At the r2SCAN level, Be3Ti4N6 (R3m) shows a modulus of rigidity of 187 GPa and a Young's modulus E of 454 GPa.
According to r2SCAN, Co3Be13Al2 (I-4m2) has a modulus of rigidity of 155 GPa and a Young's modulus E of 352 GPa.
According to r2SCAN, Ag2InAlTe4 (P222_1) has a modulus of rigidity of 16 GPa and a Young's modulus E of 42 GPa.
At the r2SCAN+rVV10 level, hafnium oxysulfide (HfOS) (R-3m) shows a modulus of rigidity of 34 GPa and a Young's modulus E of 85 GPa.
At the r2SCAN+U level, TiV2O6 (Pnnm) shows a modulus of rigidity of 125 GPa and a Young's modulus E of 319 GPa.
According to r2SCAN, TiTa10Nb3C7 (P3) has a modulus of rigidity of 145 GPa and a Young's modulus E of 367 GPa.
According to r2SCAN, Sc3Ga2Al6Ge (C2/m) has a modulus of rigidity of 51 GPa and a Young's modulus E of 129 GPa.
According to r2SCAN, Ru4Si3 (Pnma) has a modulus of rigidity of 115 GPa and a Young's modulus E of 301 GPa.